{"compound": "Sc2S5", "space_group": "P-1", "method": "r²SCAN+rVV10", "E_form [eV/atom]": -1.53}
{"compound": "Ru3AlSb4", "space_group": "P2/m", "system": "no spin", "method": "r²SCAN+rVV10", "E_form [eV/atom]": -0.34}
{"compound": "monoclinic vanadium(IV) oxide", "space_group": "P21/c", "system": "no spin", "method": "r2SCAN meta-GGA", "E_form [eV/atom]": -2.57, "experiment": "V2O4 (P21/c): formation enthalpy = -342 kcal/mol (298 K)"}
{"compound": "GdIn3O6", "space_group": "C2", "method": "r2SCAN meta-GGA", "E_form [eV/atom]": -2.29}